Computed values

| Formula | Case | Theory | Remark | Result |
|---|---|---|---|---|
| interstitial O in a TiN(001)/a-Al2O3/TiN(001) stack | site 7.4 Å from the electrode's outer plane (interface 1, in a-Al2O3), 8.6×10¹³ /cm² | r²SCAN | one site in one model; includes another atom's leaving its site | formal charge state of the defect at the electrode's E_F -2 e; number of electrons the electrode gains from the defect, from Bader analysis -1.32; oxygen Bader charge -1.68 e; O–Al bond length, the shortest bond of the O atom 1.72 Å |
| N on O's site in amorphous In-Ga oxide (In:Ga = 1:2) | at an O site originally bonded to Ga at 1.89 Å, Ga at 2.10 Å, In at 2.21 Å, In at 2.24 Å | r²SCAN | a learned potential made the glass; not checked against measurements, and a related check on crystals missed; one site in one model | charge-state transition level (+1/−1) referenced to the VBM 1.07 eV |
| O3 adsorbed on dried amorphous SiO2, with strained, exposed Si and 1.4 free OH per nm² | coverage 0.69 per nm², intact | RPBE-D3//r²SCAN+rVV10 | the same calculation in r2SCAN+rVV10 missed its lab check; one small patch, and a learned potential made the glass; the surface is metastable, as it has a lower form | adsorption energy E_ads (negative = exothermic) -0.43 eV |
| orthorhombic ScRuSi | - | r²SCAN | not checked against measurements | aa component of the squared intraband plasma frequency, (ħω_p,aa)² 5.64 eV²; (ħω_p,b)² 16.3 eV²; square of the intraband plasma energy along the c axis 11.1 eV² |
| amorphous InGaZnO4 quenched at 270 K/ps | O atom (of a hydroxyl; neighbours Ga at 1.96 Å (which has 5 O), Ga at 1.99 Å (5 O); H at 0.982 Å; 0.98 Å from the defect) at interstitial H (charge -1; as a hydroxyl; nearest metals Ga at 2.6 Å, Zn at 2.6 Å, Ga at 2.7 Å, Zn at 2.7 Å and In at 3.0 Å) | LAK on r²SCAN geometries | such values missed their lab check; a learned potential made the glass; it may ionize in a larger cell; metals trap two of the electrons, and in HSE06 such forms are almost never as stable as charge +1; includes a lasting rearrangement of the glass; the sign means little, as η is near 1 | ¹⁷O quadrupole coupling constant (C_Q) -4.98 MHz; EFG asymmetry parameter η 0.91 |
| N-substituted TiO2 (rutile phase, 2 N replacing O, 1 O vacancy, 16 f.u. cell) | space group Cm, lowest-energy configuration sampled, fully relaxed at zero pressure | r²SCAN+rVV10 | not checked against measurements | O contribution to the valence band maximum 0.70; N contribution to the valence band maximum 0.21; Ti contribution to the valence band maximum 0.09; Ti contribution to the conduction band minimum 0.95; O contribution to the conduction band minimum 0.05 |
| the second transition state in the aqueous cleavage of the Si-O bond of Si(OH)2(O⁻)-OSiH3 (a cluster model of SiO2 in an alkali) by OH⁻ | 3 further explicit waters, etchant at 1 mol/L, associative path; at this point: Si-O breaks | B3LYP-D4/C-PCM | continuum solvation is poor at so high a charge | silicon–oxygen separation along the bond to the leaving group 2.156 Å; modulus of the imaginary frequency ω_i 190 1/cm |
| AlN(10-10), with one NH2 on each top Al and one H on each top N | reaction N-H* + MgCp2 → N-Mg(C5H5)* + CpH (first ligand exchange), 0.93 nm² cell | transition-state theory on HSE06-D3(BJ)//r²SCAN+rVV10 | r2SCAN+rVV10 missed its lab check on barriers; a higher saddle may lie on the way; the products lie above the transition state | log10 of the surface reaction rate constant in s⁻¹, starting from the adsorbed state, at 100 °C -0.2; log10 of the surface reaction rate constant in s⁻¹, starting from the adsorbed state, at 200 °C 2.6; log10 of the surface reaction rate constant in s⁻¹, starting from the adsorbed state, at 300 °C 4.4; log10 of the surface reaction rate constant in s⁻¹, starting from the adsorbed state, at 400 °C 5.7 |